Calculated properties

At the transition-state theory on ωB97M-V//r2SCAN+rVV10 level, MoO2Cl2 adsorbed on a full inhibitor layer of (dimethylamino)dimethyl(3,3,3-trifluoropropyl)silane (bound by SiMe2(C2H4CF3)(NMe2) + H* → SiC5H10F3* + C2H7N; 1.8 per nm²) on amorphous Al2O3 with 7.2 OH per nm² (1.11 nm² cell, gas at 10 Pa) (remark: not checked against measurements; one patch of a glass that a learned potential made; the slab has a lower form; with estimated vibrations) shows a log10 of the equilibrium site occupancy (fraction of sites) by the intact molecule at 400 °C, neglecting reactions of -10.2.